Computed values

- MoO<sub>2</sub>Cl<sub>2</sub>/bixbyite-In<sub>2</sub>O<sub>3</sub>(111) (clean surface), molecularly adsorbed at 0.56 per nm²: r2SCAN+rVV10 (remark: at best metastable, as a reacted form is lower in r2SCAN+rVV10) shortest interfacial Cl-In bond, adsorbate Cl to substrate In 2.59 Å, shortest interfacial O-In bond, adsorbate O to substrate In 2.31 Å, shortest interfacial Mo-O bond, adsorbate Mo to substrate O 2.00 Å, maximum change in Mo–Cl bond length upon adsorption 0.289 Å, maximum change in Mo–O bond length upon adsorption 0.061 Å